Q: What does HSE06 on r2SCAN geometries give for a Zn atom (bonded to 4 O; to 5 O without the defect; 2.27 Å from the defect) at an O vacancy holding one H (charge +1; as H on metal; the missing O was bonded to 1 In and 3 Zn; nearest metals Zn at 1.8 Å, In at 2.1 Å, Zn at 2.3 Å, Zn at 2.5 Å and Zn at 3.6 Å) in In-Ga-Zn oxide (amorphous, 1:1:2 metal atomic ratio) (remark: such values missed their lab check; a learned potential made the glass)?
A: The ⁶⁷Zn quadrupole coupling constant (C_Q) is 23.5 MHz.

Q: What does r2SCAN meta-GGA give for a Zn atom (bonded to 3 O; to 4 O without the defect; 2.60 Å from the defect) at an O vacancy (charge 0; the missing O was bonded to 1 Ga and 3 Zn; nearest metals Ga at 1.5 Å, Zn at 1.5 Å, Zn at 2.6 Å, Zn at 2.7 Å and Ga at 3.6 Å) in amorphous InGaZnO4 (remark: such values missed their lab check; a learned potential made the glass)?
A: The ⁶⁷Zn quadrupole coupling constant (C_Q) is 46.9 MHz and the quadrupolar asymmetry is 0.35.

Q: What does HSE06 on r2SCAN geometries give for a Zn atom (bonded to 4 O; to 5 O without the defect; 3.72 Å from the defect) at an O vacancy (charge +2; the missing O was bonded to 2 In and 2 Zn; nearest metals In at 2.2 Å, Zn at 2.5 Å, Zn at 2.5 Å, In at 2.7 Å and In at 3.2 Å) in amorphous oxide of In and Zn in the atomic ratio 1:3 (remark: such values missed their lab check; a learned potential made the glass)?
A: The ⁶⁷Zn quadrupole coupling constant (C_Q) is -13.3 MHz.

Q: What does LAK on r2SCAN geometries give for a Zn atom (bonded to 4 O at 1.89 to 2.08 Å) in In-Ga-Zn oxide (amorphous, 2:1:1 metal atomic ratio) (no defects, quench #7) (remark: such values missed their lab check; a learned potential made the glass)?
A: The ⁶⁷Zn quadrupole coupling constant (C_Q) is -26.3 MHz.